{"formula": "pyrite-type GeN₂", "sg": "Pa3̄", "case": "self-trapped electron polaron", "xc": "r²SCAN", "trapping energy [eV]": 0.70, "level below conduction band [eV]": 2.83, "distortion energy [eV]": 2.13, "hopping barrier [eV]": 0.70}
{"formula": "monoclinic Zn₂TeS", "sg": "Cm", "case": "small hole polaron", "xc": "r²SCAN", "remark": "no self-trapped carrier was found", "trapping energy [eV]": 0.00}
{"formula": "trigonal Nb₃TeI₇", "sg": "P3m1", "case": "self-trapped electron polaron", "xc": "r2SCAN+rVV10", "remark": "no self-trapped carrier was found", "trapping energy [eV]": 0.00}
{"formula": "triclinic ZnGa₃ON₃", "sg": "P1", "case": "small hole polaron", "xc": "r²SCAN", "remark": "no self-trapped carrier was found", "trapping energy [eV]": 0.00}